Computed values

| crystal | symmetry | system | method | remark | result |
|---|---|---|---|---|---|
| hexagonal hafnium diboride | - | substitutional Br impurity at the B site (Br(B)), 1 in 16 | WC | doubtful: it includes the strain energy of another functional's geometry | substitution energy 9.61 eV |
| In4GaPAs4 | Cm, no. 8 | substitutional Sb impurity at the As site (Sb(As)) (site 4 of 4), 8.33% Sb | PBEsol+D3 | doubtful: the k-points may have missed a band edge, or a crossing of bands | calculated energy gap between occupied and unoccupied states 0.061 eV |
| Ti4In(0 1 0) | Immm, no. 71 | 3.9 Å film | PBEsol | - | surface energy 1.80 J/m2 |
| SrPdAgSi2(1 0 0) | I-4m2, no. 119 | 8.7 Å film | HSE06 | - | calculated band-gap energy 0.00 eV |
| A15 Mo3Ge | Pm-3n, no. 223 | substitutional Rh impurity at the Mo site (Rh(Mo)), 1 in 24 | PBEsol | - | mean density of states in a window of roughly ±0.4 eV centred on EF 0.558 states/eV per atom |
| Ca3PdCu | P21/m, no. 11 | - | r2SCAN+SOC | doubtful: it includes the strain energy of another functional's geometry | enthalpy of formation -0.35 eV/atom |
| Ga3AlSb4 | Amm2, no. 38 | substitutional Te impurity at the Sb site (Te(Sb)) (next to 4 Ga), 1 in 16 | r2SCAN+D4 | doubtful: it includes the strain energy of another functional's geometry | substitution energy 0.51 eV |
| InB4N5 | Cm | - | PBE0 | - | calculated band-gap energy 4.24 eV |
| Pb2ZnO2Cl2 | C2/m | sheet, 2 layers | HSE06 | - | calculated minimum direct band gap 3.814 eV |
| Nb3Pd | - | (010) film, about 9 Å thick ({110} on the underlying cubic axes), with Zr for the outermost Nb | HSE06 | - | vacuum work function 4.14 eV |
| Ca2Cu3 | P-3m1 | - | HSE06 | doubtful: it includes the strain energy of another functional's geometry | enthalpy of formation -0.06 eV/atom |
| Zr3S | I-4 | (100) surface, 10.7 Å film | PBEsol | - | mean density of states in a window of roughly ±0.2 eV centred on EF 1.045 states/eV per atom |